DFT results

We ran rev-vdW-DF2 on MgCuO2 (P4mm) and found that its frequency of the lowest Γ-point optical mode (negative values denote imaginary frequencies) is -218.9 cm⁻¹.

When orthorhombic boron nitride (BN) (Fmm2, orthorhombic) (ε$_{biax}$ = -2.4% in the (010) plane) is calculated with rev-vdW-DF2, the frequency of the lowest Γ-point optical mode (negative values denote imaginary frequencies) is 727.5 cm⁻¹.

We ran GFN1-xTB (tight binding) on orthorhombic ordered AlAs$_{0.75}$Sb$_{0.25}$ (Pmm2, orthorhombic) and found that its frequency of the lowest Γ-point optical mode (negative values denote imaginary frequencies) is -32.68 cm⁻¹.

When TaW (Cmmm) is calculated with r2SCAN, the frequency of the lowest Γ-point optical mode (negative values denote imaginary frequencies) is 144.9 cm⁻¹.

When cubic IrSn$_2$ (Fm$\bar{3}$m, cubic) (at 2 GPa) is calculated with PBE, the frequency of the lowest Γ-point optical mode (negative values denote imaginary frequencies) is 146.8 cm⁻¹.

We ran r2SCAN+D3(BJ)-ATM on rhombohedral Al$_2$NP (R3m, rhombohedral) ([1$\bar{1}$00] axis strained uniaxially by +0.8%) and found that its frequency of the lowest Γ-point optical mode (negative values denote imaginary frequencies) is 162.2 cm⁻¹.

We ran LDA on alpha-Zr (P63/mmc) and found that its frequency of the lowest Γ-point optical mode (negative values denote imaginary frequencies) is 49.19 cm⁻¹.

We ran PET-OMat-S (machine-learned potential) on a sheet of Bi2Sb2SeS3Te2 and found that its frequency of the lowest Γ-point optical mode (negative values denote imaginary frequencies) is 24.80 cm⁻¹.

When orthorhombic Fe$_2$RhCo (Cmmm, orthorhombic) is calculated with MACE-MPA-0 (machine-learned potential), the frequency of the lowest Γ-point optical mode (negative values denote imaginary frequencies) is 126.4 cm⁻¹.

When Rb4PBr (P-6m2) is calculated with PET-MAD-S 1.6 (machine-learned potential), the frequency of the lowest Γ-point optical mode (negative values denote imaginary frequencies) is 16.74 cm⁻¹.

We ran PBE on trigonal ordered Cd$_{0.5}$Zn$_{0.5}$S (P3m1, trigonal) (+1.5% [1$\bar{1}$00] uniaxial strain, lateral dimensions fixed) and found that its frequency of the lowest Γ-point optical mode (negative values denote imaginary frequencies) is 53.54 cm⁻¹.

We ran PBEsol on α-germanium(II) telluride (ε$_{biax}$ = -0.8% in the (0001) plane) and found that its frequency of the lowest Γ-point optical mode (negative values denote imaginary frequencies) is 87.30 cm⁻¹.